At the r²SCAN level, an O atom (bonded to 3 Ga; 2.49 Å from the defect) at an O vacancy holding two H (charge 0; as two H on metals; the missing O was bonded to 2 Ga and 1 Zn; nearest metals Ga at 1.7 Å, Ga at 2.0 Å, Zn at 2.4 Å, Zn at 3.0 Å and Zn at 3.3 Å) in amorphous Ga-Zn oxide (Ga:Zn = 1:1) (remark: not checked against measurements; a learned potential made the glass; with the core hole its sign may differ) shows a ΔE_B(O 1s, initial state) with respect to the pristine-film O average of -0.22 eV and an initial-state ΔBE(O 1s) vs. the same atom without the defect of -0.38 eV.